Calculated properties

Co₆FeMn₅(132) surface in Cmmm; r2SCAN; surface energy γ 2.5 J/m²
NiMo₉Si₆(411) surface in I4̄2m, spin-paired calculation; r2SCAN; surface energy γ 2.5 J/m²
MnZnGeO₄(101) surface in Pnma; r2SCAN; surface energy γ 1.1 J/m²
Ru₃Hf₃GeSb₂(101̄1) surface in P6̄2m; r2SCAN; surface energy γ 1.4 J/m²
BaZnCO₃F₂(101̄2) surface in P6₃/m; r2SCAN; surface energy γ 0.6 J/m²
MoIr2 in Cmcm, (310) surface; r2SCAN; surface energy γ 3.1 J/m²
Cr₁₂Ba₁₇NaS₃₆(111) surface in C2; r2SCAN; surface energy γ 0.6 J/m²
Sb₁₇S₂₇(001) surface in P1; r2SCAN; surface energy γ 0.1 J/m²
Hg(C₅H₃N₆)₂·2H₂O(001) surface in P2₁/c; r²SCAN+rVV10; surface energy γ 0.2 J/m²
VNiSi in Pnma, (101) surface; r2SCAN; surface energy γ 2.5 J/m²
PtTi₃C(023) surface in Cmcm; r2SCAN; surface energy γ 2.2 J/m²
ZnSr₂Ge₂O₇ melilite(201) surface; r2SCAN; surface energy γ 0.9 J/m²
Ga₄Zn₄La₃(100) surface in Immm; r2SCAN; surface energy γ 1.2 J/m²
TaZr₃N₂(201) surface in Cmcm; r2SCAN; surface energy γ 2.3 J/m²
TbSeO₃F(100) surface in P2₁/m; r2SCAN; surface energy γ 0.5 J/m²
Mg3Ag4In in R-3m, (01-18) surface; r²SCAN+rVV10; surface energy γ 1.0 J/m²
GeAs₄S₈(320) surface in F4̄3m; r²SCAN+rVV10 (remark: perhaps lowered by a distortion); surface energy γ 0.3 J/m²
Ti₃GeN₂(101̄2) surface in P6₃/mmc; PBEsol; surface energy γ 1.9 J/m²
body-centered tetragonal In(001) surface; r2SCAN; surface energy γ 0.3 J/m²; vs observed: In (I4/mmm): mean surface energy 0.674 J/m² (high temperature, near melting point)
pyrochlore Ti₂Tb₂O₇(110) surface; r2SCAN; surface energy γ 1.3 J/m²
LaSb₃O₉(010) surface in Cmcm; r2SCAN; surface energy γ 1.3 J/m²
Li₁₂Na₃RbSi₄O₁₆(001) surface in I4/m, alternative termination; r2SCAN (remark: may be polar); surface energy γ 2.1 J/m²
Zr₅SiSb₃(213̄0) surface in P6₃/mcm; r²SCAN+rVV10; surface energy γ 1.6 J/m²
YNi4In6 in I-42m, (110) surface, no spin; r2SCAN; surface energy γ 1.2 J/m²
In₂S(101̄4) surface in R3̄m; r²SCAN+rVV10; surface energy γ 0.4 J/m²
Ru₂YCP(110) surface in Cmcm; r²SCAN+rVV10; surface energy γ 2.3 J/m²
Mo12CrSi23 in P1, (101) surface; r2SCAN; surface energy γ 2.0 J/m²
Zn₄CdTe₅(112̄1) surface in P3m1; r²SCAN+rVV10; surface energy γ 0.4 J/m²
GaInAg₂O₄(101̄) surface in C2/m; r2SCAN; surface energy γ 0.8 J/m²
Gd2Si2O7 in P21/c, (10-1) surface; r2SCAN; surface energy γ 0.7 J/m²
Be₂ZnS₃(010) surface in Cc; r2SCAN; surface energy γ 0.6 J/m²
Mg₂₆BaSe₂₇(100) surface in Fm3̄m; r2SCAN; surface energy γ 0.3 J/m²